Calculated properties

## (Mg, Ta) co-doped layered hexagonal GaN with 8.33% Mg and 4.17% Ta on the cation sites, layers held flat, unstressed, disorder represented by a single Ga$_{42}$Mg$_4$Ta$_2$N$_{48}$ quasirandom cell
r²SCAN+rVV10 results
cell volume per cation: 22.44 Å3
c/a lattice parameter ratio: 1.397

## Li-doped zincblende ZnO (8.33% cation substitution) with charge-compensating vacancies on 4.17% of the O sites, unstressed, disorder represented by a single Zn$_{44}$Li$_4$O$_{46}$ quasirandom cell
r²SCAN+rVV10 results
cell volume per cation: 23.46 Å3

## Y-doped layered hexagonal AlN (8.33% of cation sites, layers held flat), ε$_{xx}$ = ε$_{yy}$ = -2% referred to the wurtzite phase's (0001) plane, one SQS realization, Al$_{44}$Y$_4$N$_{48}$
r²SCAN+rVV10 results
cell volume per cation: 19.46 Å3
c/a lattice parameter ratio: 1.504
σ$_{in}$-plane, mean (+ tensile, − compressive): -44.4 GPa

## polar orthorhombic (Pca21) Hf0.5Zr0.5O2 with Gd on 12.5% of the cation sites and F on 6.25% of the anion sites, stress-free, one quasi-random Hf14Zr14Gd4O60F4 cell
r²SCAN+rVV10 results
cell volume per cation: 34.53 Å3
mean anion polar displacement (fluorite reference): 0.278 angstrom

## polar orthorhombic (Pca21) ZrO$_2$, (011) film, ε$_{biax}$ = -3%, homogeneous ferroelectric switching with a tetragonal intermediate structure
r²SCAN+rVV10 results
V/N$_{cation}$ at the transition state: 33.02 Å3
theoretical E$_{gap}$ (at the transition state): 4.5 eV

## polar orthorhombic (Pca21) HfO2 with La on 6.25% of the cation sites and Ta on 6.25% of the cation sites, clamped to the polar phase's (001) plane at 0% biaxial strain, in its own lowest orientation, one quasi-random Hf28La2Ta2O64 cell
r²SCAN+rVV10 results
cell volume per cation: 33.76 Å3
σ$_{in}$-plane, mean (+ tensile, − compressive): 0.0 GPa

## Sr-doped t-Hf$_{0.5}$Zr$_{0.5}$O$_2$ (P42/nmc) with 3.12% cation substitution, 1.56% charge-compensating and 1.56% uncompensated O vacancies per O site, unstressed, disorder represented by a single Zr$_{16}$Hf$_{15}$SrO$_{62}$ quasirandom cell
r²SCAN+rVV10 results
remark: the tetragonal cell is distorted, and is tetragonal only on average
cell volume per cation: 33.49 Å3

## La,W-codoped polar orthorhombic ZrO$_2$ (Pca2₁) with 6.25% La and 3.12% W on the cation sites, zero stress, one Zr$_{29}$La$_2$WO$_{64}$ SQS supercell, coherent switching path through the t-phase
r²SCAN+rVV10 results
V/N$_{cation}$ at the transition state: 34.84 Å3
theoretical E$_{gap}$ (at the transition state): 3.3 eV

## cation–anion codoped Pca2₁ Hf$_{0.5}$Zr$_{0.5}$O$_2$ (Y on 3.12% of cation sites, H on 1.56% of anion sites), no applied stress, one quasirandom Zr$_{16}$Hf$_{15}$YO$_{63}$H supercell, lowest-energy route found for polarity inversion of 32 f.u., path unconstrained
r²SCAN+rVV10 results
V/N$_{cation}$ at the transition state: 33.66 Å3
theoretical E$_{gap}$ (at the transition state): 4.8 eV

## tetragonal ZrO$_2$:Ca,W (P42/nmc, 3.12% Ca and 3.12% W relative to all cations), unstressed, disorder represented by a single Zr$_{30}$CaWO$_{64}$ quasirandom cell
r²SCAN+rVV10 results
cell volume per cation: 33.74 Å3

## polar orthorhombic (Pca21) Hf0.5Zr0.5O2 with Mg on 6.25% of the cation sites and compensating vacancies on 3.12% of the O sites, (001) film at +2% biaxial strain, one quasi-random Hf15Zr15Mg2O62 cell, uniform polarization reversal with oxygen crossing the cation planes, through Pbcm
r²SCAN+rVV10 results
V/N$_{cation}$ at the transition state: 33.62 Å3
theoretical E$_{gap}$ (at the transition state): 3.6 eV

## polar orthorhombic (Pca21) HfO$_2$ with Sc on 12.5% of the cation sites and compensating vacancies on 3.12% of the O sites, (111) thin film, in-plane biaxial strain 0%, one Hf$_{28}$Sc$_4$O$_{62}$ quasirandom supercell, homogeneous ferroelectric switching with the path passing through the tetragonal polymorph
r²SCAN+rVV10 results
remark: the tetragonal structure is distorted
V/N$_{cation}$ at the transition state: 33.12 Å3
theoretical E$_{gap}$ (at the transition state): 4.6 eV